amorphous In-Ga oxide (In:Ga = 1:5), O atom (neighbours Ga at 1.81 Å (which has 3 O), Ga at 2.07 Å (5 O), In at 2.29 Å (6 O); 2.25 Å from the defect) at an O vacancy (charge +1; the missing O was bonded to 3 Ga; nearest metals Ga at 1.2 Å, Ga at 1.8 Å, Ga at 3.3 Å, Ga at 3.6 Å and Ga at 3.6 Å); HSE06 on r²SCAN geometries (remark: not checked against measurements; a learned potential made the glass; this form is never the stable one in HSE06); oxygen-17 isotropic hyperfine coupling (HFC): -35.3 MHz; principal ¹⁷O hyperfine coupling constant of smallest magnitude: -25.8 MHz; principal ¹⁷O hyperfine coupling constant of intermediate magnitude: -26.0 MHz; oxygen-17 principal hyperfine parameter A of largest magnitude: -54.0 MHz
a-InGaZnO (In:Ga:Zn = 1:3:2), O atom (neighbours Ga at 1.83 Å (which has 3 O), Ga at 1.87 Å (4 O), Zn at 1.99 Å (4 O); 2.79 Å from the defect) at an O vacancy (charge +1; the missing O was bonded to 3 Ga; nearest metals Ga at 1.7 Å, Ga at 1.7 Å, Zn at 3.1 Å, Ga at 3.3 Å and Zn at 3.3 Å); HSE06 on r²SCAN geometries (remark: not checked against measurements; a learned potential made the glass; this form is never the stable one in HSE06); oxygen-17 isotropic hyperfine coupling (HFC): -29.5 MHz; principal ¹⁷O hyperfine coupling constant of smallest magnitude: -19.3 MHz; principal ¹⁷O hyperfine coupling constant of intermediate magnitude: -19.4 MHz; oxygen-17 principal hyperfine parameter A of largest magnitude: -49.7 MHz
a-InGaZnO (In:Ga:Zn = 1:4:1), O atom (neighbours Ga at 1.93 Å (which has 5 O), Ga at 1.97 Å (4 O), Ga at 1.97 Å (5 O), Zn at 2.09 Å (4 O); 3.61 Å from the defect) at an O vacancy holding one H (charge 0; as H on metal; the missing O was bonded to 1 In, 2 Ga and 1 Zn; nearest metals Ga at 1.8 Å, Zn at 2.1 Å, In at 2.3 Å, Ga at 2.5 Å and Ga at 3.5 Å); HSE06 on r²SCAN geometries (remark: not checked against measurements; a learned potential made the glass; it may ionize in a larger cell; this form is never the stable one in HSE06); oxygen-17 isotropic hyperfine coupling (HFC): -103 MHz; principal ¹⁷O hyperfine coupling constant of smallest magnitude: -93.0 MHz; principal ¹⁷O hyperfine coupling constant of intermediate magnitude: -94.0 MHz; oxygen-17 principal hyperfine parameter A of largest magnitude: -122 MHz
Ga-Zn-O in the amorphous phase (Ga:Zn at. ratio 1:1), O atom (neighbours Ga at 1.83 Å (which has 3 O), Ga at 1.90 Å (4 O), Zn at 2.14 Å (5 O); 2.95 Å from the defect) at an O vacancy (charge +1; the missing O was bonded to 2 Ga and 1 Zn; nearest metals Ga at 1.9 Å, Zn at 1.9 Å, Ga at 2.5 Å, Zn at 3.0 Å and Ga at 3.4 Å); LAK on r²SCAN geometries (remark: not checked against measurements; a learned potential made the glass; this form is never the stable one in HSE06); oxygen-17 isotropic hyperfine coupling (HFC): -39.4 MHz; principal ¹⁷O hyperfine coupling constant of smallest magnitude: -25.0 MHz; principal ¹⁷O hyperfine coupling constant of intermediate magnitude: -25.7 MHz; oxygen-17 principal hyperfine parameter A of largest magnitude: -67.7 MHz
low-density amorphous structure of InGaZnO<sub>4</sub> at 4.75 grams per cubic centimetre, O atom (neighbours In at 2.14 Å (which has 5 O), Zn at 2.16 Å (4 O), In at 2.23 Å (5 O), In at 2.28 Å (5 O); 2.33 Å from the defect) at interstitial H (charge 0; as H on metal; nearest metals Zn at 1.7 Å, In at 2.6 Å, In at 2.8 Å, In at 3.0 Å and Ga at 3.2 Å); HSE06 on r²SCAN geometries (remark: a learned potential made the glass; the structure isn't a minimum in HSE06; this form is never the stable one in HSE06); oxygen-17 isotropic hyperfine coupling (HFC): -26.1 MHz; principal ¹⁷O hyperfine coupling constant of smallest magnitude: -11.6 MHz; principal ¹⁷O hyperfine coupling constant of intermediate magnitude: -11.9 MHz; oxygen-17 principal hyperfine parameter A of largest magnitude: -54.8 MHz
In-Zn-O in the amorphous phase (In:Zn at. ratio 1:2), O atom (neighbours Zn at 1.95 Å (which has 4 O), Zn at 1.95 Å (3 O), Zn at 2.07 Å (4 O), In at 2.09 Å (5 O); 2.42 Å from the defect) at interstitial H (charge 0; as H on metal; nearest metals Zn at 1.7 Å, Zn at 1.8 Å, In at 2.8 Å, Zn at 2.9 Å and Zn at 3.3 Å); HSE06 on r²SCAN geometries (remark: a learned potential made the glass; the structure isn't a minimum in HSE06; this form is never the stable one in HSE06); oxygen-17 isotropic hyperfine coupling (HFC): -17.8 MHz; principal ¹⁷O hyperfine coupling constant of smallest magnitude: -0.2 MHz; principal ¹⁷O hyperfine coupling constant of intermediate magnitude: -0.7 MHz; oxygen-17 principal hyperfine parameter A of largest magnitude: -52.4 MHz
Ga-Zn-O in the amorphous phase (Ga:Zn at. ratio 2:1), O atom (neighbours Ga at 1.84 Å (which has 3 O), Ga at 1.86 Å (4 O), Zn at 1.97 Å (4 O); 2.79 Å from the defect) at an O vacancy (charge +1; the missing O was bonded to 2 Ga and 1 Zn; nearest metals Ga at 1.6 Å, Zn at 2.0 Å, Ga at 2.5 Å, Zn at 2.9 Å and Ga at 3.1 Å); DFT-r2SCAN (remark: not checked against measurements; a learned potential made the glass; this form is never the stable one in HSE06); oxygen-17 isotropic hyperfine coupling (HFC): -60.7 MHz; principal ¹⁷O hyperfine coupling constant of smallest magnitude: -51.5 MHz; principal ¹⁷O hyperfine coupling constant of intermediate magnitude: -52.0 MHz; oxygen-17 principal hyperfine parameter A of largest magnitude: -78.7 MHz
Ga-Zn-O in the amorphous phase (Ga:Zn at. ratio 5:1), O atom (neighbours Ga at 1.84 Å (which has 4 O), Ga at 1.86 Å (3 O), Zn at 1.94 Å (4 O); 3.36 Å from the defect) at an O vacancy holding one H (charge 0; as H on metal; the missing O was bonded to 3 Ga; nearest metals Ga at 1.7 Å, Ga at 2.2 Å, Ga at 2.3 Å, Zn at 3.2 Å and Ga at 3.5 Å); DFT-r2SCAN (remark: not checked against measurements; a learned potential made the glass; this form is never the stable one in HSE06); oxygen-17 isotropic hyperfine coupling (HFC): -73.2 MHz; principal ¹⁷O hyperfine coupling constant of smallest magnitude: -62.9 MHz; principal ¹⁷O hyperfine coupling constant of intermediate magnitude: -63.1 MHz; oxygen-17 principal hyperfine parameter A of largest magnitude: -93.5 MHz
Ga-Zn-O in the amorphous phase (Ga:Zn at. ratio 1:5), O atom (neighbours Ga at 1.85 Å (which has 3 O), Zn at 1.97 Å (4 O), Zn at 2.03 Å (4 O), Zn at 2.20 Å (5 O); 2.97 Å from the defect) at an O vacancy (charge +1; the missing O was bonded to 1 Ga and 3 Zn; nearest metals Ga at 1.5 Å, Zn at 1.9 Å, Zn at 2.2 Å, Zn at 2.3 Å and Zn at 3.4 Å); LAK on r²SCAN geometries (remark: not checked against measurements; a learned potential made the glass; this form is never the stable one in HSE06); oxygen-17 isotropic hyperfine coupling (HFC): -27.5 MHz; principal ¹⁷O hyperfine coupling constant of smallest magnitude: -13.4 MHz; principal ¹⁷O hyperfine coupling constant of intermediate magnitude: -13.8 MHz; oxygen-17 principal hyperfine parameter A of largest magnitude: -55.4 MHz
a-InGaZnO (In:Ga:Zn = 1:1:2), O atom (neighbours In at 2.06 Å (which has 5 O), In at 2.10 Å (4 O), In at 2.13 Å (6 O); 3.39 Å from the defect) at an O vacancy (charge +1; the missing O was bonded to 3 In and 1 Zn; nearest metals Zn at 1.9 Å, In at 2.1 Å, In at 2.4 Å, In at 2.7 Å and Zn at 3.6 Å); DFT-r2SCAN (remark: not checked against measurements; a learned potential made the glass; it may ionize in a larger cell; this form is never the stable one in HSE06); oxygen-17 isotropic hyperfine coupling (HFC): -52.8 MHz; principal ¹⁷O hyperfine coupling constant of smallest magnitude: -42.5 MHz; principal ¹⁷O hyperfine coupling constant of intermediate magnitude: -42.8 MHz; oxygen-17 principal hyperfine parameter A of largest magnitude: -73.1 MHz
amorphous In-Ga-Zn oxide (In:Ga:Zn = 2:3:1), O atom (neighbours Ga at 1.84 Å (which has 3 O), Ga at 1.87 Å (5 O), In at 2.10 Å (6 O); 3.12 Å from the defect) at an O vacancy (charge +1; the missing O was bonded to 1 In and 2 Ga; nearest metals Ga at 1.8 Å, Ga at 2.0 Å, In at 2.3 Å, Ga at 3.4 Å and Zn at 3.6 Å); HSE06 on r²SCAN geometries (remark: not checked against measurements; a learned potential made the glass; this form is never the stable one in HSE06); oxygen-17 isotropic hyperfine coupling (HFC): -47.6 MHz; principal ¹⁷O hyperfine coupling constant of smallest magnitude: -39.2 MHz; principal ¹⁷O hyperfine coupling constant of intermediate magnitude: -39.8 MHz; oxygen-17 principal hyperfine parameter A of largest magnitude: -63.8 MHz
a-InGaZnO (In:Ga:Zn = 2:1:3), O atom (neighbours Ga at 1.86 Å (which has 3 O), In at 2.14 Å (5 O), In at 2.16 Å (6 O); 2.9 Å from the defect) at an O vacancy (charge +1; the missing O was bonded to 1 In, 1 Ga and 2 Zn; nearest metals Ga at 1.8 Å, Zn at 2.2 Å, Zn at 2.3 Å, In at 2.5 Å and Zn at 3.5 Å); HSE06 on r²SCAN geometries (remark: not checked against measurements; a learned potential made the glass; this form is never the stable one in HSE06); oxygen-17 isotropic hyperfine coupling (HFC): -39.5 MHz; principal ¹⁷O hyperfine coupling constant of smallest magnitude: -31.3 MHz; principal ¹⁷O hyperfine coupling constant of intermediate magnitude: -31.5 MHz; oxygen-17 principal hyperfine parameter A of largest magnitude: -55.8 MHz
In-Zn-O in the amorphous phase (In:Zn at. ratio 1:3), O atom (neighbours In at 2.15 Å (which has 5 O), In at 2.21 Å (5 O), In at 2.23 Å (6 O), In at 2.24 Å (6 O); 3.13 Å from the defect) at an O vacancy (charge +1; the missing O was bonded to 2 In and 2 Zn; nearest metals Zn at 1.8 Å, In at 2.1 Å, Zn at 2.2 Å, In at 2.9 Å and Zn at 3.0 Å); HSE06 on r²SCAN geometries (remark: not checked against measurements; a learned potential made the glass; it may ionize in a larger cell; this form is never the stable one in HSE06); oxygen-17 isotropic hyperfine coupling (HFC): -61.4 MHz; principal ¹⁷O hyperfine coupling constant of smallest magnitude: -50.8 MHz; principal ¹⁷O hyperfine coupling constant of intermediate magnitude: -51.2 MHz; oxygen-17 principal hyperfine parameter A of largest magnitude: -82.1 MHz
In-Ga-O in the amorphous phase (In:Ga at. ratio 3:1), O atom (neighbours Ga at 1.81 Å (which has 3 O), Ga at 1.90 Å (5 O), In at 2.28 Å (6 O); 2.92 Å from the defect) at an O vacancy (charge +1; the missing O was bonded to 2 In and 1 Ga; nearest metals Ga at 2.0 Å, In at 2.3 Å, In at 2.4 Å, Ga at 2.9 Å and In at 3.5 Å); DFT-r2SCAN (remark: not checked against measurements; a learned potential made the glass; it may ionize in a larger cell; this form is never the stable one in HSE06); oxygen-17 isotropic hyperfine coupling (HFC): -38.2 MHz; principal ¹⁷O hyperfine coupling constant of smallest magnitude: -32.3 MHz; principal ¹⁷O hyperfine coupling constant of intermediate magnitude: -32.6 MHz; oxygen-17 principal hyperfine parameter A of largest magnitude: -49.7 MHz
amorphous In-Ga oxide (In:Ga = 1:2), O atom (neighbours Ga at 1.83 Å (which has 5 O), Ga at 1.90 Å (5 O), In at 2.11 Å (4 O); 3.2 Å from the defect) at an O vacancy (charge +1; the missing O was bonded to 1 In and 3 Ga; nearest metals Ga at 2.1 Å, In at 2.1 Å, Ga at 2.2 Å, Ga at 2.4 Å and Ga at 3.2 Å); HSE06 on r²SCAN geometries (remark: not checked against measurements; a learned potential made the glass; it may ionize in a larger cell; this form is never the stable one in HSE06); oxygen-17 isotropic hyperfine coupling (HFC): -85.0 MHz; principal ¹⁷O hyperfine coupling constant of smallest magnitude: -73.0 MHz; principal ¹⁷O hyperfine coupling constant of intermediate magnitude: -74.0 MHz; oxygen-17 principal hyperfine parameter A of largest magnitude: -108 MHz
a-InGaZnO (In:Ga:Zn = 1:1:4), O atom (neighbours Zn at 2.00 Å (which has 4 O), Zn at 2.00 Å (4 O), Zn at 2.06 Å (4 O), In at 2.25 Å (5 O); 2.62 Å from the defect) at interstitial H (charge 0; as H on metal; nearest metals Zn at 1.8 Å, Zn at 1.9 Å, Zn at 2.9 Å, Zn at 2.9 Å and Ga at 3.2 Å); DFT-r2SCAN (remark: a learned potential made the glass; this form is never the stable one in HSE06); oxygen-17 isotropic hyperfine coupling (HFC): -24.4 MHz; principal ¹⁷O hyperfine coupling constant of smallest magnitude: -14.7 MHz; principal ¹⁷O hyperfine coupling constant of intermediate magnitude: -14.9 MHz; oxygen-17 principal hyperfine parameter A of largest magnitude: -43.5 MHz
amorphous In-Ga-Zn oxide (In:Ga:Zn = 3:1:1), O atom (neighbours In at 2.06 Å (which has 5 O), In at 2.11 Å (4 O), In at 2.13 Å (5 O); 3.67 Å from the defect) at an O vacancy (charge +1; the missing O was bonded to 3 In; nearest metals In at 1.9 Å, In at 2.1 Å, In at 2.7 Å, Zn at 3.2 Å and In at 3.6 Å); HSE06 on r²SCAN geometries (remark: not checked against measurements; a learned potential made the glass; this form is never the stable one in HSE06); oxygen-17 isotropic hyperfine coupling (HFC): -20.5 MHz; principal ¹⁷O hyperfine coupling constant of smallest magnitude: -11.6 MHz; principal ¹⁷O hyperfine coupling constant of intermediate magnitude: -11.9 MHz; oxygen-17 principal hyperfine parameter A of largest magnitude: -38.0 MHz
amorphous In-Ga-Zn oxide (In:Ga:Zn = 1:3:6), O atom (neighbours Ga at 1.85 Å (which has 4 O), Zn at 1.97 Å (5 O), Zn at 1.99 Å (4 O), Zn at 2.19 Å (5 O); 2.39 Å from the defect) at interstitial H (charge 0; as H on metal; nearest metals Zn at 1.8 Å, Zn at 2.4 Å, Ga at 2.7 Å, Ga at 2.8 Å and In at 3.3 Å); DFT-r2SCAN (remark: a learned potential made the glass; the structure isn't a minimum in HSE06; this form is never the stable one in HSE06); oxygen-17 isotropic hyperfine coupling (HFC): -51.7 MHz; principal ¹⁷O hyperfine coupling constant of smallest magnitude: -33.2 MHz; principal ¹⁷O hyperfine coupling constant of intermediate magnitude: -33.4 MHz; oxygen-17 principal hyperfine parameter A of largest magnitude: -88.6 MHz
amorphous In-Ga-Zn oxide (In:Ga:Zn = 3:2:1), O atom (neighbours Ga at 1.85 Å (which has 3 O), In at 2.10 Å (5 O), In at 2.14 Å (5 O); 2.1 Å from the defect) at an O vacancy (charge +1; the missing O was bonded to 3 In and 1 Ga; nearest metals Ga at 1.5 Å, In at 1.9 Å, In at 2.3 Å, In at 2.9 Å and Ga at 3.7 Å); LAK on r²SCAN geometries (remark: not checked against measurements; a learned potential made the glass; this form is never the stable one in HSE06); oxygen-17 isotropic hyperfine coupling (HFC): -53.3 MHz; principal ¹⁷O hyperfine coupling constant of smallest magnitude: -42.8 MHz; principal ¹⁷O hyperfine coupling constant of intermediate magnitude: -43.1 MHz; oxygen-17 principal hyperfine parameter A of largest magnitude: -74.1 MHz
amorphous In-Zn oxide (In:Zn = 2:1), O atom (neighbours Zn at 1.96 Å (which has 4 O), Zn at 1.97 Å (3 O), In at 2.19 Å (6 O), In at 2.41 Å (6 O); 3.52 Å from the defect) at an O vacancy (charge +1; the missing O was bonded to 1 In and 2 Zn; nearest metals Zn at 1.8 Å, In at 2.1 Å, Zn at 2.5 Å, In at 3.5 Å and In at 3.5 Å); HSE06 on r²SCAN geometries (remark: not checked against measurements; a learned potential made the glass; this form is never the stable one in HSE06); oxygen-17 isotropic hyperfine coupling (HFC): -29.0 MHz; principal ¹⁷O hyperfine coupling constant of smallest magnitude: -19.8 MHz; principal ¹⁷O hyperfine coupling constant of intermediate magnitude: -20.0 MHz; oxygen-17 principal hyperfine parameter A of largest magnitude: -47.3 MHz
amorphous In-Ga-Zn oxide (In:Ga:Zn = 2:1:1), O atom (neighbours Zn at 1.95 Å (which has 4 O), In at 2.27 Å (4 O), In at 2.30 Å (6 O), In at 2.35 Å (6 O); 3.31 Å from the defect) at an O vacancy (charge +1; the missing O was bonded to 2 In and 1 Ga; nearest metals In at 2.0 Å, In at 2.1 Å, Ga at 2.8 Å, Zn at 3.7 Å and Ga at 3.8 Å); LAK on r²SCAN geometries (remark: not checked against measurements; a learned potential made the glass; this form is never the stable one in HSE06); oxygen-17 isotropic hyperfine coupling (HFC): -41.8 MHz; principal ¹⁷O hyperfine coupling constant of smallest magnitude: -31.5 MHz; principal ¹⁷O hyperfine coupling constant of intermediate magnitude: -31.8 MHz; oxygen-17 principal hyperfine parameter A of largest magnitude: -62.0 MHz
a-InGaZnO (In:Ga:Zn = 4:2:3), O atom (neighbours Ga at 1.80 Å (which has 3 O), Zn at 1.97 Å (4 O), In at 2.05 Å (5 O); 2.92 Å from the defect) at an O vacancy (charge +1; the missing O was bonded to 1 In, 1 Ga and 2 Zn; nearest metals Ga at 1.7 Å, Zn at 2.1 Å, Zn at 2.2 Å, In at 2.4 Å and Zn at 3.5 Å); LAK on r²SCAN geometries (remark: not checked against measurements; a learned potential made the glass; this form is never the stable one in HSE06); oxygen-17 isotropic hyperfine coupling (HFC): -45.4 MHz; principal ¹⁷O hyperfine coupling constant of smallest magnitude: -35.6 MHz; principal ¹⁷O hyperfine coupling constant of intermediate magnitude: -36.1 MHz; oxygen-17 principal hyperfine parameter A of largest magnitude: -64.5 MHz
glassy Ga<sub>2</sub>O<sub>3</sub>, O atom (neighbours Ga at 1.80 Å (which has 4 O), Ga at 1.81 Å (5 O), Ga at 1.89 Å (4 O); 2.72 Å from the defect) at an O vacancy (charge +1; the missing O was bonded to 3 Ga; nearest metals Ga at 1.7 Å, Ga at 1.9 Å, Ga at 2.4 Å, Ga at 3.3 Å and Ga at 3.6 Å); LAK on r²SCAN geometries (remark: not checked against measurements; a learned potential made the glass; this form is never the stable one in HSE06); oxygen-17 isotropic hyperfine coupling (HFC): -64.2 MHz; principal ¹⁷O hyperfine coupling constant of smallest magnitude: -56.3 MHz; principal ¹⁷O hyperfine coupling constant of intermediate magnitude: -56.6 MHz; oxygen-17 principal hyperfine parameter A of largest magnitude: -79.8 MHz
a-InGaZnO (In:Ga:Zn = 5:1:3), O atom (neighbours Zn at 1.95 Å (which has 4 O), Zn at 2.08 Å (5 O), In at 2.20 Å (5 O), In at 2.22 Å (6 O); 2.41 Å from the defect) at interstitial H (charge 0; as H on metal; nearest metals Zn at 1.8 Å, In at 2.0 Å, In at 2.7 Å, Zn at 2.9 Å and Zn at 3.6 Å); DFT-r2SCAN (remark: a learned potential made the glass; the structure isn't a minimum in HSE06; this form is never the stable one in HSE06); oxygen-17 isotropic hyperfine coupling (HFC): -44.0 MHz; principal ¹⁷O hyperfine coupling constant of smallest magnitude: -16.0 MHz; principal ¹⁷O hyperfine coupling constant of intermediate magnitude: -16.0 MHz; oxygen-17 principal hyperfine parameter A of largest magnitude: -99.0 MHz